Computed values

With DFT (PBEsol), we obtain for ordered In₀.₇₅Ga₀.₂₅Te₀.₅Se₀.₅ (C2, #5) ((010) biaxial strain, ε_∥ = +2.25%, ε_⊥ = 0) a mean distance to the nearest neighbour of 2.739 Å, a shortest distance from Ga to its first shell of neighbours of 2.455 Å and a longest distance from Ga to its first shell of neighbours of 2.662 Å. Calculations on Sn2OH2 (C2/m) (+1.5% biaxial strain in the (010) plane, other dimensions held) with rev-vdW-DF2 yield a mean distance to the nearest neighbour of 2.003 Å, a shortest distance from Sn to its first shell of neighbours of 1.920 Å and a longest distance from Sn to its first shell of neighbours of 2.193 Å. With DFT (PBEsol), we obtain for Li₈S (Immm, #71) (constrained to the Ag₈S lattice) a mean distance to the nearest neighbour of 2.443 Å and a mean distance from the Li site to its first shell of neighbours of 2.902 Å. Calculations on Ba₄HfO₆ (R3̄c, #167) (constrained to the Sr₄HfO₆ lattice) with DFT (PBE) yield a mean distance to the nearest neighbour of 2.286 Å and a mean distance from the Ba site to its first shell of neighbours of 2.689 Å. Calculations on CaAl2HfO6 (P4/mmm) (on the lattice of SrAl2HfO6) with DFT (PBEsol) yield a mean distance to the nearest neighbour of 1.975 Å and a mean distance from the Ca site to its 12 nearest neighbours of 2.710 Å. Calculations on monoclinic tungsten dioxide (constrained to the HfO₂ lattice) with DFT (PBEsol) yield a mean distance to the nearest neighbour of 2.075 Å and a mean distance from the W site to its 7 nearest neighbours of 2.134 Å. Calculations on an ultrathin sheet of ZrSn₂S₅Se with DFT (PBE) yield a mean distance to the nearest neighbour of 2.553 Å, a height between the outermost atoms of 3.084 Å, a lattice constant a of 6.485 Å, a lattice constant b of 11.17 Å and a mean distance from the Zr site to its 6 nearest neighbours of 2.634 Å. Calculations on ordered Ba₀.₅Ca₀.₅ZrO₃ (P4/mmm, #123) (constrained to the SrCaZr₂O₆ lattice) with DFT (r2SCAN) yield a mean distance to the nearest neighbour of 2.221 Å and a mean distance from the Ba site to its 12 nearest neighbours of 2.964 Å. With DFT (PBE), we obtain for ZrPdAuIn (P4mm) (on the lattice of ZrNiAuIn) a mean distance to the nearest neighbour of 2.848 Å and a mean distance from the Pd site to its 9 nearest neighbours of 2.883 Å. Calculations on ZrPtGe₂ (Pmn2₁, #31) ((010) biaxial strain, ε_∥ = +3.6%, ε_⊥ = 0) with DFT (PBEsol) yield a mean distance to the nearest neighbour of 2.637 Å and a shortest distance from Zr to its first shell of neighbours of 2.815 Å. Calculations on Hf₂MnNi (P4/mmm, #123) (constrained to the Hf₂RuNi lattice) with DFT (PBEsol) yield a mean distance to the nearest neighbour of 2.733 Å and a mean distance from the Mn site to its 8 nearest neighbours of 2.718 Å. Calculations on sodium orthothioborate (Na₃BS₃) (C2/c, #15) (+3% [001]/[010] shear strain) with DFT (PBEsol) yield a mean distance to the nearest neighbour of 2.242 Å, a shortest distance from S to its first shell of neighbours of 1.831 Å and a longest distance from S to its first shell of neighbours of 1.854 Å. Calculations on an ultrathin sheet of ordered Hf₀.₅Ti₀.₅SSe (both in-plane lattice constants changed by +3%) with DFT (PBE) yield a mean distance to the nearest neighbour of 2.532 Å, a height between the outermost atoms of 2.928 Å, a shortest distance from Hf to its first shell of neighbours of 2.537 Å and a longest distance from Hf to its first shell of neighbours of 2.707 Å. With DFT (PBEsol), we obtain for BC8 tin (+2% strain along the [001] axis, no transverse cell relaxation) a mean distance to the nearest neighbour of 2.857 Å, a shortest distance from Sn to its first shell of neighbours of 2.857 Å and a longest distance from Sn to its first shell of neighbours of 2.875 Å. Calculations on CdSnSiGeO₇ (P1, #1) (+2.4% strain along the [010] axis, no transverse cell relaxation) with DFT (r2SCAN) yield a mean distance to the nearest neighbour of 1.769 Å, a shortest distance from O to its first shell of neighbours of 1.618 Å and a longest distance from O to its first shell of neighbours of 1.771 Å. With DFT (r2SCAN), we obtain for PdAl (R3̄m, #166) (constrained to the AuAl lattice) a mean distance to the nearest neighbour of 2.698 Å and a mean distance from the Pd site to its 6 nearest neighbours of 2.698 Å. With DFT (PBE), we obtain for ordered Sc₀.₇₅In₀.₂₅N (Pm3̄m, #221) ((001) biaxial strain, ε_∥ = -2.4%, ε_⊥ = 0) a mean distance to the nearest neighbour of 2.231 Å, a shortest distance from Sc to its first shell of neighbours of 2.231 Å and a longest distance from Sc to its first shell of neighbours of 2.286 Å. Calculations on PbSrF₄ (R3̄m, #166) (constrained to the BaSrF₄ lattice) with DFT (PBEsol) yield a mean distance to the nearest neighbour of 2.562 Å and a mean distance from the Pb site to its 8 nearest neighbours of 2.592 Å. Calculations on an ultrathin sheet of caesium sulfide (Cs₂S) with DFT (PBEsol) yield a mean distance to the nearest neighbour of 3.342 Å, a height between the outermost atoms of 3.018 Å, a lattice constant a of 5.165 Å and a mean distance from the S site to its 6 nearest neighbours of 3.342 Å. With DFT (PBEsol), we obtain for ordered BaZr₀.₅Ti₀.₅S₃ (P3̄m1, #164) ((112̄0) biaxial strain, ε_∥ = -3.6%, ε_⊥ = 0) a mean distance to the nearest neighbour of 2.593 Å, a shortest distance from S to its first shell of neighbours of 2.406 Å and a longest distance from S to its first shell of neighbours of 2.504 Å. Calculations on NiAl₂ (P2₁/m, #11) (+1.12% [100]/[010] shear strain) with DFT (PBE) yield a mean distance to the nearest neighbour of 2.498 Å, a shortest distance from Ni to its first shell of neighbours of 2.488 Å and a longest distance from Ni to its first shell of neighbours of 2.943 Å. With DFT (PBEsol), we obtain for ordered Zr₀.₅Ti₀.₅O₂ (F4̄3m, #216) (constrained to the GeTiO₄ lattice) (remark: doubtful) a mean distance to the nearest neighbour of 1.722 Å. With DFT (PBE), we obtain for SnHfO4 (Cmmm) (on the lattice of SnGeO4) a mean distance to the nearest neighbour of 1.997 Å and a mean distance from the Hf site to its 6 nearest neighbours of 2.013 Å. With DFT (PBEsol), we obtain for an ultrathin sheet of SnBrI a mean distance to the nearest neighbour of 3.039 Å, a height between the outermost atoms of 3.496 Å, a lattice constant a of 4.364 Å and a mean distance from the Sn site to its 6 nearest neighbours of 3.069 Å.